Calculated properties

Calculations on a Si atom (in a molecule with no bond to the surface; bonded to 3 O and C) of intact adsorbed SiPh(OMe)3 on amorphous SiO2 with 4.1 OH per nm² (coverage 0.69 per nm²) with PBEsol ΔSCF on r2SCAN+rVV10 geometries (remark: not checked against measurements; one small patch, and a learned potential made the glass; the surface is metastable, as it has a lower form) yield a core-level Si 2p3/2 binding-energy shift (relative to Si bonded to 3 O and C in gaseous SiPh(OMe)3) of 0.36 eV.